- Ag2In2TeS3 in C2: HSE06 theoretical band gap 1.32 eV
- K2MgGeO4 in Pca21: HSE06 theoretical band gap 5.35 eV
- BaW6Br3Cl11 in P31c: HSE06 theoretical band gap 4.26 eV
- Pb2Se5 in C2, #5: HSE06 theoretical band gap 1.33 eV